Calculated properties

Crystal  Symmetry  Case  Theory  Remark  Formation enthalpy [eV]
trigonal ordered CdS0.75Se0.25  P3m1, no. 156  neutral missing Cd atom (site 1 of 4), 32-atom supercell, referenced to the pure elements  r2SCAN  doubtful  4.33
orthorhombic ScNbB2  Pmc21, no. 26  neutral missing Sc atom, 32-atom supercell, referenced to the pure elements  PBE  -  4.46
fergusonite yttrium niobate  C2/c, no. 15  neutral missing O atom (3-fold site), 24-atom supercell, referenced to the pure elements  r²SCAN+rVV10  -  6.55
In6P5As  C222  neutral P vacancy (site 3 of 3), 24-atom cell, from the pure elements  r2SCAN  -  2.87
monoclinic ordered Ga0.5Al0.5As  Cm, no. 8  neutral missing As atom (site 6 of 6), 36-atom supercell, referenced to the pure elements  LDA  doubtful: it includes the strain energy of another functional's geometry  3.41
monoclinic GeSi2O6  C2, no. 5  neutral Si-on-Ge antisite defect, 36-atom supercell, referenced to the pure elements  SCAN  doubtful: it includes the strain energy of another functional's geometry  -4.07
Co4GeSi3  R3  neutral Si-on-Co antisite (next to 6 Co, 1 Ge and 6 Si), 32-atom cell, from the pure elements  PBEsol  -  3.34
rhombohedral aluminum fluoride  -  neutral missing F atom, aluminum-rich, 32 atoms/cell  SevenNet-l3i5 (machine-learned potential)  -  1.71
monoclinic TaNb2P3  Cm, no. 8  neutral missing Ta atom (site 1 of 2), 36-atom supercell, referenced to the pure elements  r2SCAN  doubtful: it includes the strain energy of another functional's geometry  4.20
BaTiSi3O9  P-6c2  neutral Ba interstitial, 28-atom cell, from the pure elements  PET-OMat-S+D3(BJ) (machine-learned potential)  -  0.19
GaAl3N4  P3m1  neutral N interstitial, under +3% of biaxial strain in the (0001) plane, 32-atom cell, from the pure elements  SevenNet-l3i5 (machine-learned potential)  -  3.40
cubic RuCoAl2  Fm-3m, no. 225  neutral missing Al atom, 32-atom supercell, referenced to the pure elements  PBEsol  -  4.42